gaseous YBr, name: yttrium monobromide | binary-encounter-Bethe (BEB) theory on G0W0 levels//ωB97X-D3(BJ) (remark: not checked against measurements) | total cross section for ionization by electron impact at 50 eV 11.1 Å² | total cross section for ionization by electron impact at 70 eV 10.6 Å² | total cross section for ionization by electron impact at 100 eV 9.63 Å² | total cross section for ionization by electron impact at 200 eV 6.96 Å² | total cross section for ionization by electron impact at 500 eV 3.83 Å² | total cross section for ionization by electron impact at 1000 eV 2.26 Å²